At the PET-OMat-S (machine-learned potential) level, monoclinic Sn2ZnMgAs4 (space group Pc) shows a G_Hill of 24.86 GPa, a Hill Young's modulus E_H of 63.62 GPa, a ν (Hill average) of 0.280, a longitudinal wave velocity of the polycrystalline aggregate of 4.146 km/s, a v_t (polycrystal) of 2.293 km/s and a Debye temperature (elastic) of 251.9 K. At the SevenNet-l3i5 (machine-learned potential) level, rhombohedral In4SrBa2O9 (space group R32) shows a G_Hill of 40.08 GPa, a Hill Young's modulus E_H of 106.6 GPa, a single-crystal elastic constant C11 of 181.7 GPa, a single-crystal elastic constant C12 of 86.47 GPa, a single-crystal elastic constant C13 of 52.04 GPa and a single-crystal elastic constant C33 of 199.0 GPa.